With RPBE//rev-vdW-DF2, we obtain for atomic N adsorbed on Si-terminated CoSi2(111) precovered with 9.9 N per nm² (1.12 nm² cell) (remark: the same calculation in rev-vdW-DF2 missed its lab check on clean surfaces; the surface itself rearranges; the layer rearranges into a higher form than its reference, and a lower one may exist; may include a further rebuilding of the surface) a formation energy (against NH3(g) and H2(g)) of 0.60 eV and a change in adsorption energy from the clean surface (positive if weaker) of -1.17 eV.
With RPBE on r2SCAN geometries, we obtain for an indium-for-titanium substitution in TiC in Fm-3m, No. 225 (remark: not checked against measurements) a solution energy (against bulk In and bulk Ti) of 6.88 eV.
Calculations on the reaction O-WF5* + H2Se → O-WF4(SeH)* + HF (co-reactant's ligand exchange; following O-H* + WF6 → O-WF5* + HF; the grafted W is bonded to one O of the surface) on (101) surface of α-cristobalite SiO₂ with 4.9 Q³ silanols per nm² (cell area 1.63 nm²) with r2SCAN+rVV10 yield a W-Se distance at the transition state (a bond that the reaction forms) of 2.68 Å, a H-O distance at the transition state (a bond that the reaction forms) of 1.08 Å, a H-F distance at the transition state (a bond that the reaction forms) of 1.26 Å, a Se-H distance at the transition state (a bond that the reaction breaks) of 1.96 Å, a O-H distance at the transition state (a bond that the reaction breaks) of 1.10 Å and a W-F distance at the transition state (a bond that the reaction breaks) of 2.16 Å.
Calculations on the etch reaction NiF2(s) + H2(g) → NiHF(g) + HF(g) of NiF₂ bulk phase in P42/mnm with RPBE//r2SCAN+rVV10 (remark: only r2SCAN+rVV10 has a lab check's verdict; a structure isn't fully relaxed) yield an overall reaction energy per atom removed of 2.52 eV.
Calculations on AlN (wurtzite, overall cation-site occupancy: Mg 12.5%, Hf 12.5%, adjacent basal planes filled with dopants in turn) (zero stress, Al₃₆Mg₆Hf₆N₄₈ supercell, homogeneous polarization switching via the layered hexagonal phase) with r2SCAN+rVV10 yield a mean travel of the anions relative to the cations of 1.231 Å and an effective charge of an anion over its travel of -2.90 e.
Calculations on an In atom (with a share of the trapped electrons; neighbours O at 2.15, 2.17 and 2.41 Å; nearest metal Zn at 2.99 Å; 1.99 Å from the defect) at an O vacancy holding one H (charge -1; as H on metal; the missing O was bonded to 1 In and 3 Zn; nearest metals Zn at 1.7 Å, Zn at 1.9 Å, In at 2.0 Å, Zn at 2.1 Å and Zn at 3.3 Å) in In-Ga-Zn oxide (amorphous, 3:1:2 metal atomic ratio) with r2SCAN ΔSCF (remark: not checked against measurements; a learned potential made the glass; it may ionize in a larger cell; metals trap two of the electrons, and in HSE06 such forms are almost never as stable as charge +1; without the cell's charged background, about 0.2 eV higher per unit of positive charge) yield a core-level In 3d binding-energy shift (relative to its element's mean in the defect-free film) of -0.67 eV.
Calculations on zinc diffusion by exchange with a vacancy in Al₃Ni₂ in P-3m1, No. 164 (substitutional on the Ni site, paired with a Ni vacancy, chemical potentials limited by the elemental phases or spontaneous vacancy formation, competing compounds neglected) with r2SCAN (remark: this method missed its lab check; an upper bound; diffusion in real samples may be far faster) yield an activation energy of diffusion with equilibrium vacancies (Ni-rich) of 4.95 eV and an activation energy of diffusion with equilibrium vacancies (Al-rich) of 3.35 eV.
With HSE06, we obtain for a tungsten-for-hafnium substitution complexed with an oxygen-site vacancy in ZrHfO₄ in Pc, No. 7 (polar orthorhombic phase, Hf and Zr in alternate (001) planes, charge +3, spin 1/2, on the O site with 2 Hf and 2 Zr at a mean 2.19 Å, about C1 symmetry, nucleus: Zr with 7 O at 2.03 to 2.32 Å, 3.4 Å from the atom with the most spin) (remark: hardly checked against measurements for such a metal; the isotropic part is numerically unsure by about 3 MHz; the isotropic part lacks core polarization) an isotropic ⁹¹Zr hyperfine coupling a of -25.0 MHz.
Calculations on a niobium-for-hafnium substitution complexed with a sulfur-for-oxygen substitution in monoclinic HfO₂ (net charge 0, electron spin 1/2, host O site with 3 bonds to Hf averaging 2.08 Å, symmetry close to C1) with HSE06 yield a net spin on all the Hf atoms of 0.04 electrons, a net spin on all the Nb atoms of 0.75 electrons, a net spin on all the O atoms of 0.18 electrons and a net spin on all the S atoms of 0.03 electrons.
Calculations on N_O near the a-HfO₂/a-InGa₃Zn₂O₈ interface (1.9 Å into the amorphous HfO2 from interface 1, at a site bonded to 3 Hf + 1 Zn, Fermi level at the VBM of amorphous InGa3Zn2O8, against N2 molecules and O2 molecules) with HSE06 (remark: one site in one model; includes a wider rearrangement of the stack; not checked against measurements) yield a formation energy (charge +2) of -0.01 eV and a formation energy (charge +1) of 2.16 eV.
Calculations on a magnesium-for-gallium substitution complexed with a nitrogen-for-arsenic substitution in GaAs (charge -1, C3v symmetry, atom: the defect's N, with 3 Ga and 1 Mg as neighbours) with r2SCAN yield an on-site force constant (stiffest axis, with all other atoms held) of 11.6 eV/Å², an on-site force constant (middle axis, with all other atoms held) of 11.6 eV/Å² and an on-site force constant (softest axis, with all other atoms held) of 10.4 eV/Å².
With r2SCAN molecular dynamics, we obtain for one impact of a neutral 25 eV O atom on NH₂- and NH-containing a-Si₃N₄ in a rearranged atomic configuration (incidence along the surface normal, impact parameter 1.12 Å with respect to N at 4.2 Å depth and 0.41 Å with respect to Si at 5.2 Å depth, surface temperature 0 K, depth counted downward from the top host atom) (remark: one trajectory, not a mean; a learned potential made the glass) a gain in potential energy (at 22.2 fs) of -0.91 eV, a gain in potential energy (at 25.7 fs) of -0.40 eV, a gain in potential energy (at 31.1 fs) of 11.46 eV, a gain in potential energy (at 37 fs) of 5.01 eV, a gain in potential energy (at 65.2 fs) of 12.64 eV and a gain in potential energy (at 123.9 fs) of 9.73 eV.